Simulation summary

[r2SCAN+rVV10] hydroxylated rutile SnO2(110), 4.7 OH_t and 4.7 OH_b per nm², Zn atom (in HOZn; bonded to O, and to 2 O of the surface) of the adsorbed product of the step O-ZnEt* + H2O → O-Zn(OH)* + C2H6 (earlier: ZnEt2 binds at O-H and loses Et as C2H6), θ = 0.78 nm⁻² (remark: the product may have lower forms): bond length Zn-O = 1.80 Å, shortest bond length Zn-O (to the surface) = 1.90 Å, longest bond length Zn-O (to the surface) = 1.96 Å, height above the adsorbate-free surface's top heavy atom = 0.6 Å